Computed values

compound; symmetry; case; theory; remark; result
NbF5(a) → NbF4(a) + F(a) on the Si-terminated (10-12) face of NbSi2; -; -; rev-vdW-DF2; this method puts whole depositions too far uphill; ΔE_rxn (species adsorbed separately) -0.71 eV
Ta(NtBu)(NEt2)3 adsorbed on amorphous Al2O3 with 7.2 OH per nm²; -; molecular adsorption, coverage 0.45 nm⁻²; HSE06-D3//r2SCAN+rVV10; "not checked against measurements; one small patch, and a learned potential made the glass; the surface is metastable, as it has a lower form; at best metastable, as a reacted form is lower in r2SCAN+rVV10"; adsorption energy (negative if bound) -1.49 eV
antipolar orthorhombic (Pbca) ZrO2 with Si on 6.25% of the cation sites; -; clamped to the polar phase's (111) plane at +3% biaxial strain, in its own lowest orientation, one quasi-random Zr30Si2O64 cell; PBEsol; not checked against measurements; energy relative to the monoclinic film 87.7 meV per formula unit
a-HfO2/a-InGaZn4O7 interface with a nearby oxygen vacancy; -; 1.0 Å into the amorphous HfO2 from interface 1, total charge 0, reaction: the O vacancy + H2 → 2 H on its cations; RPBE + transition-state theory with a kT/h prefactor; "one path at one site in one model; not checked against measurements"; "log10 of the reverse-reaction rate per second with zero-point vibrational energy correction, 125 °C -3.7; log10 of the reverse-reaction rate per second with zero-point vibrational energy correction, 400 °C 3.3"
reaction Ti(CH3CH(CH3)O)2* + H* → Ti(CH3CH(CH3)O)* + CH3CH(CH3)OH* on Al-terminated γ-TiAl(110); -; -; optB88-vdW//rev-vdW-DF2; "the same calculation in rev-vdW-DF2 missed its lab check; the saddle is only one stage's, and another may be higher; DFT didn't follow the whole path"; activation energy relative to the separately adsorbed reactants 2.42 eV
O vacancy near the SiO2/Si3N4 interface; -; d = 0.4 Å from interface 1 into a-SiO2, local coordination 2 × Si; HSE06; "one site in one model; the carrier is trapped on other atoms nearby; this method missed its lab check"; 29Si isotropic hyperfine interaction at the main spin-bearing atom, charge state -1 -872.0 MHz
Mg,O-codoped wurtzite GaN with 2.08% of the cation sites occupied by Mg and 2.08% of the anion sites by O; -; single-domain, fully relaxed Ga47MgN47O supercell, one special quasi-random structure; r2SCAN+rVV10; not checked against measurements; "C11 358 GPa; C12 136 GPa; C13 98 GPa; C33 394 GPa; C44 95 GPa"
CH3NCCH2 adsorbed on Al/Ni-terminated NiAl(110); -; -; RPBE//rev-vdW-DF2; the same calculation in rev-vdW-DF2 missed its lab check; "adsorption energy E_ads (negative = bound) -0.70 eV; reaction energy to form it from the gases CH4, NH3 and H2 4.67 eV"
Ru; P63/mmc, hexagonal; Pd solute–vacancy exchange jump into a neighboring Ru site, d = 2.7 Å, Δ(x, y, z) = (1, 1, 0) in fractional coordinates; LAK + a wind-force scattering model; "the same calculation in r2SCAN missed its lab check; its sign is often wrong in transition metals"; electron-wind coefficient K = Z*_wind ρ for current along the jump (negative for a push along the electron flow) -35 μΩ cm
YAl3N4; Cm; interstitial F, an ordered alloy; DD-RSH-CAM; "a lower state may be missing; the guest may have taken a host atom's site; this method missed its lab check"; "double donor level (+2/+1) above Ev 1.53 eV; double donor level (+2/+1) below Ec 2.74 eV; transition level (+1/-1) above Ev 2.18 eV; transition level (+1/-1) below Ec 2.08 eV"
ZrN; Fm-3m; Cu migration by the vacancy mechanism, on N's site, paired with a vacancy of N; PBEsol on r2SCAN geometries; not checked against measurements; Eb(solute–vacancy), with Eb > 0 for attraction 0.08 eV
amorphous In-Ga-Zn oxide (In:Ga:Zn = 2:3:1); -; "Ga atom (neighbours O at 1.81, 1.82 and 1.83 Å; nearest metal Ga at 2.75 Å; 1.76 Å from the defect) at an O vacancy (charge +1; the missing O was bonded to 2 Ga and 1 Zn; nearest metals Ga at 1.8 Å, Ga at 1.8 Å, Zn at 2.7 Å, Ga at 3.5 Å and Zn at 3.5 Å)"; LAK on r2SCAN geometries; "not checked against measurements; a learned potential made the glass; the isotropic part lacks core polarization; this form is never the stable one in HSE06"; "isotropic component of the ⁶⁹Ga hyperfine coupling tensor 612 MHz; ⁶⁹Ga principal hyperfine coupling (smallest in magnitude) 555 MHz; intermediate-magnitude principal value of the ⁶⁹Ga hyperfine tensor 559 MHz; largest-magnitude principal component of the gallium-69 hyperfine interaction 723 MHz"
the reaction Ta((CH3)3CN)(N(CH3)2)* → Ta(N(CH3)2)* + (CH3)3CN* on Si-terminated TaSi2(10-12); -; -; RPBE//rev-vdW-DF2; -; Ea from the adsorbed reactant 1.48 eV
the aqueous cleavage of the Sn-O bond of Sn(OH)3-OSn(OH)3 (a cluster model of SnO2) by F⁻; -; 4 further explicit waters, etchant at 1 mol/L, a path on which the metal first binds the new group; r2SCAN-D4/SMD//B3LYP-D4; "this method missed its lab check; includes the metal's uptake of water; the metal may hold too few waters; forms with a further bridge, which can be much lower, were left out"; relative free energy of the product complex (PC) at 25 °C, with the sum of the isolated reactants set to zero -97.4 kJ/mol
N-terminated rock-salt TiN(111) / C54 TiSi2(001) junction; -; order: bottom to top, matched surface cells: 7:3, maximum strain: 2.3%, rotation of close-packed rows from the preceding crystal's: 18°, axis convention: a < b < c; r2SCAN; "an idealized interface; a lower structure may exist"; "interlayer spacing (between the lower TiN and the upper TiSi2) 1.38 Å; minimum interatomic distance d_min(N–Si) from the lower TiN slab to the upper TiSi2 slab 1.72 Å; minimum interatomic distance d_min(N–Ti) from the lower TiN slab to the upper TiSi2 slab 2.00 Å; minimum interatomic distance d_min(Ti–Si) from the lower TiN slab to the upper TiSi2 slab 2.65 Å; shortest Ti-Ti distance (between the lower TiN and the upper TiSi2) 2.82 Å"
reaction Mo(CO)2* → Mo(CO)* + CO* on tetragonal MoSi2(112); -; -; non-spin-polarized r2SCAN+rVV10//rev-vdW-DF2 in VASP; "the same calculation in rev-vdW-DF2 missed its lab check; these minima needn't be the lowest"; "ΔE‡_fwd relative to the local minimum adjoining the TS on the reactant side 1.600 eV; barrier of the reverse reaction from the nearest minimum on the product side of the transition state 0.235 eV"